First-principles data

Q: What does DFT-r2SCAN give for tetragonal ZrTa<sub>2</sub>Nb (No. 123)?
A: The reflectivity at 450 nm is 49 %, the reflectivity at 550 nm is 48 %, the reflectivity at 633 nm is 63 % and the reflectivity at 650 nm is 65 %.

Task: estimate the DFT-r2SCAN result for cubic Na<sub>6</sub>AgCl<sub>8</sub> (No. 225).
Answer: reflectivity at 450 nm 6 %, reflectivity at 550 nm 6 %, reflectivity at 633 nm 9 % and reflectivity at 650 nm 9 %

Q: What does DFT-r2SCAN give for orthorhombic VMo<sub>3</sub>Cr<sub>4</sub> (No. 47)?
A: The reflectivity at 450 nm is 59 %, the reflectivity at 550 nm is 60 %, the reflectivity at 633 nm is 60 % and the reflectivity at 650 nm is 60 %.

Task: estimate the DFT-r2SCAN result for orthorhombic Sc<sub>3</sub>ZrSi<sub>8</sub> (No. 25).
Answer: reflectivity at 450 nm 48 %, reflectivity at 550 nm 53 %, reflectivity at 633 nm 56 % and reflectivity at 650 nm 56 %

Q: What does DFT-r2SCAN give for tetragonal PbAm<sub>2</sub>O<sub>2</sub> (No. 139)?
A: The reflectivity at 450 nm is 24 %, the reflectivity at 550 nm is 50 %, the reflectivity at 633 nm is 56 % and the reflectivity at 650 nm is 56 %.

Q: What does DFT-r2SCAN give for hexagonal NbTcSi (No. 189)?
A: The reflectivity at 450 nm is 58 %, the reflectivity at 550 nm is 58 %, the reflectivity at 633 nm is 56 % and the reflectivity at 650 nm is 55 %.

Q: What does DFT-r2SCAN give for monoclinic Y<sub>2</sub>Ni<sub>2</sub>In<sub>3</sub> (No. 12)?
A: The reflectivity at 450 nm is 48 %, the reflectivity at 550 nm is 54 %, the reflectivity at 633 nm is 54 % and the reflectivity at 650 nm is 53 %.

Task: estimate the DFT-r2SCAN result for tetragonal TaVMo<sub>2</sub> (No. 123).
Answer: reflectivity at 450 nm 56 %, reflectivity at 550 nm 57 %, reflectivity at 633 nm 55 % and reflectivity at 650 nm 56 %

Task: estimate the DFT-r2SCAN result for Sr2NiRh3Sn4 (P-4m2).
Answer: reflectivity at 450 nm 46 %, reflectivity at 550 nm 57 %, reflectivity at 633 nm 60 % and reflectivity at 650 nm 60 %

Q: What does DFT-r2SCAN give for cubic CsPdHg<sub>3</sub> (No. 221)?
A: The reflectivity at 450 nm is 47 %, the reflectivity at 550 nm is 34 %, the reflectivity at 633 nm is 42 % and the reflectivity at 650 nm is 44 %.

Task: estimate the DFT-r2SCAN result for orthorhombic Ba<sub>2</sub>Pd<sub>5</sub>Ge<sub>4</sub> (No. 64).
Answer: reflectivity at 450 nm 39 %, reflectivity at 550 nm 43 %, reflectivity at 633 nm 48 % and reflectivity at 650 nm 49 %

Task: estimate the DFT-r2SCAN result for monoclinic Y<sub>2</sub>Pd<sub>3</sub>Si<sub>2</sub> (No. 12).
Answer: reflectivity at 450 nm 46 %, reflectivity at 550 nm 48 %, reflectivity at 633 nm 50 % and reflectivity at 650 nm 51 %

Task: estimate the DFT-r2SCAN result for CrPd3H (Pm-3m).
Answer: reflectivity at 450 nm 42 %, reflectivity at 550 nm 42 %, reflectivity at 633 nm 52 % and reflectivity at 650 nm 54 %

Q: What does DFT-r2SCAN give for La2MgInN (P4/mmm)?
A: The reflectivity at 450 nm is 47 %, the reflectivity at 550 nm is 49 %, the reflectivity at 633 nm is 52 % and the reflectivity at 650 nm is 51 %.

Task: estimate the r2SCAN+rVV10 result for cubic La<sub>6</sub>CBi<sub>2</sub> (No. 225).
Answer: reflectivity at 450 nm 45 %, reflectivity at 550 nm 28 %, reflectivity at 633 nm 40 % and reflectivity at 650 nm 40 %

Q: What does DFT-r2SCAN give for tetragonal NdIr<sub>2</sub>Si<sub>2</sub> (No. 139)?
A: The reflectivity at 450 nm is 44 %, the reflectivity at 550 nm is 43 %, the reflectivity at 633 nm is 48 % and the reflectivity at 650 nm is 48 %.